DFT results

a single Rh adatom at an A step (with a square microfacet) of Cu(111); transition-state theory on RPBE with r²SCAN+rVV10's prefactor (remark: the same calculation in r2SCAN+rVV10 missed its lab check on barriers; the adatom is metastable, as it's lower once it enters or rearranges the surface; the prefactor is assumed, and may be tenfold off; only a scale, as the barrier is under 3 kT); rate per path of descending the step by exchange (100 °C) 1.1e+11 s⁻¹; rate per path of descending the step by exchange (250 °C) 2.6e+11 s⁻¹; rate per path of descending the step by exchange (400 °C) 4.2e+11 s⁻¹